- Hf2GeSiO8 (I-4), neutral O vacancy (next to 1 Si), 24-atom cell: GGA-PBEsol maximum host-atom displacement 0.217 Å
- Nb$_{2}$InC MAX phase: LAK density of states within about 0.4 eV of the Fermi energy 0.417 states/eV per atom
- Fe (Fm-3m), (111) surface, 9.8 Å film: CHGNet 0.3.0 (machine-learned potential) surface energy per unit area 1.3 J/m2 [experiment: Fe (phase not stated): mean surface energy 2.1 J/m² (generally measured just below melting point)]
- LaYGeI$_{2}$ (R3m, rhombohedral), ultrathin sheet, 3L: SevenNet-0+D3(BJ) (machine-learned potential) cleavage energy 0.2 J/m2
- (0 0 1)-oriented simple cubic Ge surface, thickness t = 16.3 Å: r²SCAN calculated electronic band gap 0.0 eV
- MgLa$_{2}$TiO$_{6}$ (P2$_{1}$/c, monoclinic): revPBE calculated electronic band gap 3.3 eV
- MnCoPtNi (Pmm2, orthorhombic): SevenNet-l3i5 (machine-learned potential) lowest q = 0 optical phonon frequency ν$_{opt}$ (minus sign if imaginary) 108.8 cm⁻¹
- AuCu3-type YIn$_{3}$: GGA-PBE (remark: doubtful) density of states within about 0.2 eV of the Fermi energy 0.472 states/eV per atom, average band velocity magnitude at E$_{F}$ 6.353 10⁵ m/s
- CrB-type YGe (Cmcm), (010) surface, 10.8 Å film: GGA-PBEsol (remark: doubtful: it includes the strain energy of another functional's geometry) surface energy per unit area 1.1 J/m2
- PbCd$_{5}$SeS$_{4}$Te (Cm, monoclinic): GGA-PBEsol ρ 5.519 g/cm3, avg. NN distance r$_{NN}$ 2.575 Å, a-axis lattice constant 14.51 Å, lattice constant b 4.299 Å, unit-cell edge length c 12.23 Å, lattice angle β of the conventional cell 119.5 °
- ScSbSe$_{2}$Te (R3m, rhombohedral), ultrathin sheet, 1-layer: PBE+D3(BJ) (remark: doubtful) CBM depth below vacuum 4.8 eV
- (1 1 0)-oriented AgCuAl$_{2}$ surface (P4mm, tetragonal), thickness t = 7.9 Å: GGA-PBE WF 4.3 eV